First-principles data

## EuGa [C2/m, no. 12]
r2SCAN meta-GGA results
⟨V_Bader⟩(Eu): 22.5 Å³
⟨V_Bader⟩(Ga): 29.2 Å³